Simulation summary

crystal & case & method & r(F-Sn) [Å] \\
\hline
gaseous tin tetrafluoride (SnF4) & F atom (bonded to Sn; one of 4 alike), isolated molecule & r²SCAN+rVV10 & 1.88 \\